DFT (PBEsol) predicts that Ga₂₅Na₉N₂₅ (P3m1) has a density of 4.67 g/cm^3 and a DOS at the Fermi level of 0.09 per eV per atom. DFT (r2SCAN) gives irarsite (IrAsS) (P2₁3) a density of 10.13 g/cm^3, an E_hull (compound itself excluded from the hull) of 6 meV atom⁻¹ and a crystal binding energy relative to isolated atoms of 5.01 eV per atom. Measurements on IrAsS (pyrite-type derivative) find a density of 10.23 g/cm³ (298 K, X-ray density). DFT (r2SCAN) gives Ag₂RuMgSc (I4mm) a density of 7.44 g/cm^3, a crystal binding energy relative to isolated atoms of 3.81 eV per atom and a DOS at the Fermi level of 0.346 per eV per atom. DFT (r2SCAN) predicts that BiLiSe₂ (Fd3̄m) has a density of 6.37 g/cm^3, an E_hull (compound itself excluded from the hull) of -14 meV atom⁻¹ and a crystal binding energy relative to isolated atoms of 3.05 eV per atom. DFT (r2SCAN) predicts that ThCu₆Sr₅O₁₂ (C2/m) has a density of 6.50 g/cm^3, an E_hull (compound itself excluded from the hull) of 49 meV atom⁻¹, a crystal binding energy relative to isolated atoms of 5.11 eV per atom and a DOS at the Fermi level of 0.15 per eV per atom. r2SCAN+rVV10 predicts that Bi₂BaKO₆ (I4̄2m) has a density of 7.45 g/cm^3, an E_hull (compound itself excluded from the hull) of -10 meV atom⁻¹, a crystal binding energy relative to isolated atoms of 4.26 eV per atom and a DOS at the Fermi level of 0.07 per eV per atom. r2SCAN+rVV10 gives VLi₂OF₅ (Imm2) a density of 2.54 g/cm^3, an E_hull (compound itself excluded from the hull) of 77 meV atom⁻¹ and a crystal binding energy relative to isolated atoms of 4.70 eV per atom. DFT (r2SCAN) gives Ge₂SbP₃ (Pnma) a density of 4.05 g/cm^3 and a crystal binding energy relative to isolated atoms of 3.42 eV per atom.